Nb5Co (space group Cmmm, orthorhombic), (010) slab, 13.3 Å film
functional: r2SCAN meta-GGA
computed E_gap: 0.00 eV

Rb3AuSn4 (space group Pmmn, orthorhombic), (100) slab, 7.1 Å film
functional: HSE06 hybrid DFT
average nearest-neighbour interatomic distance: 3.044 Å
film thickness measured between the outermost atomic centers: 5.991 Å
closest atom–atom distance: 2.827 Å

Ta2WAu (space group Ama2, orthorhombic)
functional: HSE12
remark: doubtful: it includes the strain energy of another functional's geometry
ΔH_mix relative to W3Au (Pm-3n) and Ta3Au (Pm-3n): -0.401 meV atom⁻¹

BaTiBi3 (space group P6_3/mmc, hexagonal), Ca(Ba) center, 1 in 6
functional: BLYP
DOS within ~0.4 eV of EF: 0.654 states/eV per atom